Computed values

According to rMS-RPBEl, C substituting for O in Zr2O in P-3m1 (1 in 9) (remark: doubtful: it includes the strain energy of another functional's geometry) has a substitution energy of 2.79 eV.
At the WC level, a Zn-for-Si substitution (Zn(Si)) in tetragonal zirconium silicon sulfide in No. 129 (substituted fraction x = 1/8) (remark: doubtful: it includes the strain energy of another functional's geometry) shows a substitution energy of 0.80 eV.
At the N12 level, a Cu-for-Cr substitution (Cu(Cr)) in tetragonal Hf2CrSi2 in No. 127 (substituted fraction x = 1/6) shows a substitution energy of 0.16 eV.
According to r2SCAN+SOC, a Sn-for-Ta substitution (Sn(Ta)) in a sheet of PtTa2Se6 (substituted fraction x = 1/6) (remark: doubtful: it includes the strain energy of another functional's geometry) has a substitution energy of 3.21 eV.
At the PBEsol level, Zn substituting for Ag (site 3 of 3) in Ba6Ag5Ga in C2/m (1 in 10) shows a substitution energy of 0.15 eV.
According to PBEsol, a Si-for-Pt substitution (Si(Pt)) in L12 PtCu3 (substituted fraction x = 1/8) has a substitution energy of -0.23 eV.
At the HSE06 level, an Au-for-Ni substitution (Au(Ni)) in tetragonal Hf4NiSi in No. 97 (substituted fraction x = 1/4) (remark: doubtful: it includes the strain energy of another functional's geometry) shows a substitution energy of 0.10 eV.
At the r2SCAN+rVV10 level, Zn substituting for Bi (site 2 of 2) in GeBi4Se7 in P-3m1 (1 in 12) shows a substitution energy of 0.51 eV.
According to r2SCAN+D3(BJ)-ATM, an Y-for-La substitution (Y(La)) in orthorhombic LaScC in No. 59 (substituted fraction x = 1/12) has a substitution energy of -0.17 eV.
According to LDA, an As-for-Si substitution (As(Si)) (site 3 of 9) in trigonal ordered Sn0.25Si0.75 in No. 156 (substituted fraction x = 1/27) (remark: doubtful: it includes the strain energy of another functional's geometry) has a substitution energy of 0.07 eV.
At the r2SCAN+rVV10 level, a Si-for-In substitution (Si(In)) in orthorhombic Ag2BiInS4 in No. 31 (substituted fraction x = 1/4) (remark: doubtful: it includes the strain energy of another functional's geometry) shows a substitution energy of 0.32 eV.
According to MACE-MPA-0+D3(BJ) (machine-learned potential), Sr substituting for Ta in Ba2LaTaO6 in R-3 (1 in 4) has a substitution energy of 8.54 eV.
At the r2SCAN+rVV10 level, a Ga-for-Au substitution (Ga(Au)) (site 1 of 3) in tetragonal Mg4YAu5 in No. 123 (substituted fraction x = 1/20) shows a substitution energy of 0.83 eV.
According to PBEsol, an In-for-Ru substitution (In(Ru)) in tetragonal Ru2Al3 in No. 139 (substituted fraction x = 1/10) has a substitution energy of 2.50 eV.
According to PBEsol, a Zr-for-Ta substitution (Zr(Ta)) in rhombohedral Ti3TaC2N2 in No. 166 (substituted fraction x = 1/4) has a substitution energy of -0.01 eV.
At the HSE06 level, a Cd-for-Si substitution (Cd(Si)) in B20 ruthenium monosilicide (substituted fraction x = 1/16) (remark: doubtful: it includes the strain energy of another functional's geometry) shows a substitution energy of 3.94 eV.